First-principles data

## InAu2Ca (space group P63/mmc, No. 194)
r2SCAN results
formation energy: -0.68 eV per atom

## Sc4NiRh2Ga (space group R-3m)
r2SCAN results
electrons per atom (filled shells, Ga 4s): 1.3
band centre from the Fermi level (filled shells, Ga 4s): -6.72 eV
electrons per atom (filled shells, Ga 4p): 2.7
band centre from the Fermi level (filled shells, Ga 4p): -2.52 eV

## MnCa5P4 (space group Cm, No. 8)
r2SCAN shifted to the HSE06 gap results
refractive index at long wavelengths: 2.78
electronic permittivity: 7.74
refractive index at 589 nm: 3.41
birefringence at long wavelengths: 0.055
birefringence at 589 nm: 0.154
onset of direct absorption at 1 per μm: 2.02 eV

## Pd5Zr4Sc (space group P4/mmm, No. 123)
r2SCAN results
wavelength (dip in reflectance): 420 nm
reflectance (dip in reflectance): 25 %